HSE06+D3(BJ) predicts that rhombohedral NbSeTe [#160] has a D(E) averaged from about 0.2 eV below to about 0.2 eV above E<sub>F</sub> of 0.793 states/eV per atom and a mean Fermi velocity ⟨v<sub>F</sub>⟩ of 2.746 10⁵ m/s.
HSE06 predicts that a neutral H monovacancy in rhombohedral LiF<sub>2</sub>H [#166] (32-atom cell, from the pure elements) (remark: doubtful: it includes the strain energy of another functional's geometry) has a formation enthalpy of 4.19 eV.